Simulation summary

formula, symmetry, system, method, remark, result
TaNb2Ru6Pt3, #12, -, MACE-MPA-0 (machine-learned potential), -, average volume per atom 15 Å^3/atom
Sc3InN4, #47, "(010) plane strained biaxially by +2.4%, remaining dimensions unchanged", PET-OMat-S+D3(BJ) (machine-learned potential), without LO-TO splitting, highest optical phonon frequency at Γ 544 cm-1